Simulation summary

## K₃InI₄ in Cmmm, orthorhombic
r2SCAN+rVV10 results
average Bader volume of K: 22.8 Å³
average Bader volume of In: 33.3 Å³
average Bader volume of I: 59.9 Å³

## Cr₂P₄O₁₃ in P2₁/c, monoclinic
r2SCAN+U results
average Bader volume of Cr: 7.6 Å³
average Bader volume of P: 2.8 Å³
average Bader volume of O: 14.9 Å³

## LaCoIr₂Ga₄ in R-3m, rhombohedral
r2SCAN results
average Bader volume of La: 23.1 Å³
average Bader volume of Co: 11.4 Å³
average Bader volume of Ir: 22.7 Å³
average Bader volume of Ga: 14.0 Å³

## NaHg₂F₈ in C2/m, monoclinic
r2SCAN+rVV10 results
average Bader volume of Na: 7.8 Å³
average Bader volume of Hg: 15.9 Å³
average Bader volume of F: 14.7 Å³

## C₃N₃Cl₃ in C2/c, monoclinic
r2SCAN+rVV10 results
average Bader volume of C: 5.8 Å³
average Bader volume of N: 15.1 Å³
average Bader volume of Cl: 28.9 Å³

## C16H12CdN10S2 in P-1
r2SCAN+rVV10 results
average Bader volume of Cd: 15.4 Å³
average Bader volume of C: 9.8 Å³
average Bader volume of N: 15.3 Å³
average Bader volume of H: 6.0 Å³
average Bader volume of S: 29.9 Å³

## Sc4Pt3 in R-3m
r2SCAN results
average Bader volume of Sc: 11.2 Å³
average Bader volume of Pt: 30.5 Å³

## LaMg₉Ga₃ in C2/m, monoclinic
r2SCAN results
average Bader volume of La: 28.8 Å³
average Bader volume of Mg: 11.2 Å³
average Bader volume of Ga: 47.4 Å³

## Na2LiHgF6 in P1
r2SCAN results
average Bader volume of Na: 8.4 Å³
average Bader volume of Li: 3.1 Å³
average Bader volume of Hg: 16.1 Å³
average Bader volume of F: 15.7 Å³

## YP₇ in P2₁/c, monoclinic
r2SCAN results
average Bader volume of Y: 15.9 Å³
average Bader volume of P: 19.7 Å³

## HfNb2C2 in Immm
r2SCAN results
average Bader volume of Hf: 14.3 Å³
average Bader volume of Nb: 15.0 Å³
average Bader volume of C: 12.6 Å³

## Y₅Au₄Ga in P4/mmm, tetragonal
r2SCAN results
average Bader volume of Y: 15.9 Å³
average Bader volume of Au: 30.5 Å³
average Bader volume of Ga: 28.4 Å³